Computed values

With r²SCAN, we obtain for Mn2Al5(210) (P4/mbm) a surface energy γ of 1.38 J/m2.
Calculations on Zr2SbO6 (Cc) (spin-restricted) with r²SCAN yield a ρ_calc of 6.01 g/cm^3 and a crystal binding energy relative to isolated atoms of 6.40 eV per atom.
Calculations on CrHf31N16 (Pm) with r²SCAN yield a net magnetization of 0.00 Bohr magnetons per atom.
With r²SCAN, we obtain for Co23Ni3 (P-43m) a ρ_calc of 8.95 g/cm^3, an energy relative to competing phases of 77 meV per atom, a crystal binding energy relative to isolated atoms of 4.65 eV per atom and a D(E_F) of 0.84 per eV per atom.
Calculations on Ba2AsI (R-3m) with r²SCAN yield an incompressibility of 26 GPa.
With r²SCAN, we obtain for LiMnAl2(221) (Fm-3m) (remark: perhaps lowered by a distortion) a surface energy γ of 1.26 J/m2.
Calculations on YGe2N3 (P6322) with r²SCAN yield a theoretical smallest direct band-gap energy E_g,dir of 1.90 eV.
With r²SCAN, we obtain for CaPd4Ga3(10-16) (P6_3/mmc) a surface energy γ of 1.08 J/m2.